DFT results

(101)-oriented α-cristobalite SiO2 with single ≡Si–OH groups at a surface concentration of 4.9 nm⁻², reaction OH* + aniline → NHPh* + H2O, in-plane cell area 1.63 nm² / r2SCAN+rVV10 (remark: this method missed its lab check on barriers) / activation energy from the adsorbed state: 1.72 eV / apparent barrier (transition state vs. separated reactants): 0.87 eV
bromine-passivated Si(100)-2×1 surface with one bromine atom on each dimer atom, etch step (*Si)2(*SiBr)SiBr + HCl(g) → (*Si)2SiBrCl + *SiHBr (HCl breaking the Si-Si dimer bond), A_cell = 1.18 nm² / rev-vdW-DF2//r2SCAN+rVV10 (remark: r2SCAN+rVV10 missed its lab check on barriers) / activation barrier relative to the adsorbed reactants: 1.89 eV / E(TS) − E(separated reactants): 1.71 eV / activation energy of the reverse reaction: 1.31 eV / overall energy barrier (largest rise from any state to a later one): 1.89 eV